{"compound": "TaTe3", "space_group": "P21/m", "method": "PET-MAD-S 1.6+D3(BJ) (machine-learned potential)", "G_VRH [GPa]": 21.80, "Hill Young's modulus E_H [GPa]": 54.53, "ν_VRH": 0.251}
{"compound": "AgZn2GaS4", "system": "film with its surfaces parallel to the (100) planes, about 11 Å thick ({110} on the underlying tetragonal axes)", "method": "SOGGA", "calculated energy band gap [eV]": 1.44}
{"compound": "AgCuCdSiTe4", "space_group": "I-4", "method": "RS-DDH", "calculated largest spacing between adjacent energy levels near the Fermi level [eV]": 0.971, "calculated electronic gap between occupied and empty levels [eV]": 0.971}
{"compound": "La2Nb2O5S2", "space_group": "I4/mmm", "system": "neutral B interstitial, 33-atom cell, from the pure elements", "method": "PBEsol", "energy of formation [eV]": 2.14}
{"compound": "rhombohedral potassium niobium oxide", "system": "Se-for-Nb substitution, 1 in 9", "method": "LDA", "remark": "doubtful: it includes the strain energy of another functional's geometry", "substitutional energy [eV]": 9.12}
{"compound": "CsH6AsC2Se2", "space_group": "C2/c", "system": "neutral Cs vacancy, 48-atom cell, from the pure elements", "method": "MS1", "remark": "doubtful: it includes the strain energy of another functional's geometry", "energy of formation [eV]": 4.04}
{"compound": "Ni2Ga2Al", "system": "(11-20) film, about 8 Å thick (on the ordered crystal's own axes)", "method": "HSE06", "electron work function [eV]": 4.77}
{"compound": "Hf2ZrIn3", "space_group": "Cmmm", "system": "(010) surface plane, 19.7 Å film", "method": "optB88-vdW", "remark": "doubtful: it includes the strain energy of another functional's geometry", "surface energy per unit area [J m-2]": 1.40}
{"compound": "AlB2-type ScB2", "space_group": "P6/mmm", "system": "Lu substituting for Sc, 1 in 18", "method": "MS1", "DOS near E_F (about ±0.4 eV) [states/eV per atom]": 0.275}
{"compound": "Cs4Cu2SbBi", "space_group": "Amm2", "system": "Hg-for-Cu substitution, 1 in 8", "method": "r2SCAN", "unit-cell edge length a [Å]": 7.045, "cell length b [Å]": 11.87, "cell length c [Å]": 8.062, "average of the 2 shortest interatomic distances from the doping site [Å]": 2.816, "relative variation of the volume per atom [%]": 1.291}
{"compound": "Ta2MoMn", "space_group": "P4/mmm", "system": "(110) surface plane, 11.0 Å film", "method": "PBEsol", "DOS near E_F (about ±0.2 eV) [states/eV per atom]": 0.907}
{"compound": "Ni5InSe", "space_group": "P4/mmm", "system": "Br substituting for Se, 1 in 4", "method": "PBEsol", "substitutional energy [eV]": 2.10}
{"compound": "SnGe4Si9", "space_group": "R3m", "system": "neutral Si-on-Ge antisite defect (next to 1 Si and 3 Sn), 42-atom cell", "method": "HSE06", "DOS near E_F (about ±0.4 eV) [states/eV per atom]": 0.035}
{"compound": "ordered Ga0.8Al0.2P0.8As0.2", "space_group": "I-4m2", "method": "r2SCAN", "enthalpy of formation [eV/atom]": -0.55}
{"compound": "NaO2Cl", "space_group": "C2/c", "system": "(100) surface plane, 5.8 Å film", "method": "HSE06", "surface energy per unit area [J m-2]": 0.12}
{"compound": "Sc2Mn2Fe3CoC2", "space_group": "Fmmm", "method": "HSE06", "magnetization M [Bohr magnetons per atom]": 1.44}
{"compound": "sodium hydrogen fluoride", "space_group": "Pnnm", "system": "Mg-for-Na substitution, 1 in 8", "method": "AM05", "remark": "doubtful: it includes the strain energy of another functional's geometry", "substitutional energy [eV]": 1.90}
{"compound": "elemental selenium", "space_group": "Cmcm", "system": "(010) surface plane, 7.8 Å film", "method": "PBEsol", "remark": "doubtful", "DOS near E_F (about ±0.2 eV) [states/eV per atom]": 0.519}
{"compound": "Al2SiSe", "space_group": "I-42d", "system": "Ge-for-Si substitution, 1 in 8", "method": "r2SCAN", "substitutional energy [eV]": -0.27}
{"compound": "Ta4WCr", "space_group": "P4/mmm", "system": "(110) surface plane, 4.5 Å film", "method": "HSE06", "calculated energy band gap [eV]": 0.00}
{"compound": "CuAgNb2O6", "space_group": "P21", "method": "SevenNet-0 (machine-learned potential)", "mean atomic volume [Å³ per atom]": 12.1}
{"compound": "Y4AuAg3", "space_group": "P4/mmm", "system": "neutral Au interstitial, 32-atom cell, from the pure elements", "method": "PET-OMat-S (machine-learned potential)", "energy of formation [eV]": 0.83}
{"compound": "PtAuAl4", "space_group": "P4/mmm", "system": "neutral Au vacancy, 24-atom cell, from the pure elements", "method": "LDA", "remark": "doubtful: it includes the strain energy of another functional's geometry", "energy of formation [eV]": 3.20}
{"compound": "molybdenum(IV) oxide", "system": "film with its surfaces parallel to the (111) planes, about 8 Å thick, with Se for the outermost O", "method": "PBEsol+DMFT", "largest paramagnetic-state d-shell local moment at long times [μB]": 1.829, "max. instantaneous d moment [μB]": 2.160}